Computed values

Q: What does PBEsol on r²SCAN geometries give for interstitial Os in HfB2 (P6/mmm) (remark: not checked against measurements; may not be converged with the cell's size; it pushes an atom of B off its site)?
A: The Os defect formation energy (reference: elemental bulk Os) is 10.54 eV.

Task: estimate the RPBE on rescaled r²SCAN geometries result for one N atom captured by the Ru monovacancy in ruthenium dioxide (No. 136) (N next to 1 O, one O atom moved from its own site to a site of Ru, including the vacancy's formation, N taken from N2 gas, removed Ru referred to the pure element) (remark: not checked against measurements; run without spin, though r2SCAN would give the crystal moments).
Answer: solution energy without ZPE correction 3.90 eV and heat of solution with the ZPE correction calculated in r2SCAN 3.97 eV